Computed values

DFT (PBEsol) gives HfTi2CuAu2Al3 [Amm2] a lowest optical phonon at the zone centre (negative if imaginary) of 81.57 cm⁻¹. r2SCAN meta-GGA predicts that CdSnAs2 [P-4m2] (+1.2% biaxial strain in the (001) plane) has a volume of 28.7 Å³ per atom. DFT (PBEsol) gives Cs2ZnF4 [I4/mmm] an energy of formation of -2.61 eV per atom. DFT-LDA gives Na2TeO4 [I4/mmm] (remark: doubtful: it includes the strain energy of another functional's geometry) an energy of formation of -1.64 eV per atom. As measured, Na2TeO4 (phase not stated) has a formation enthalpy of -1270.7 kJ/mol (298 K). DFT (PBEsol) gives CaBi2O6 [P-31m] (+1% biaxial strain in the (0001) plane) a volume of 14.8 Å³ per atom. PET-OMat-S (machine-learned potential) gives WV2N [C2/m] an energy of formation of -0.56 eV per atom. optB86b-vdW gives MgNi2AsP [Fmm2] a density of states within about 0.4 eV of the Fermi level of 0.464 states/eV per atom. HISS gives Zr2GaC MAX phase a density of states within about 0.2 eV of the Fermi level of 0.232 states/eV per atom.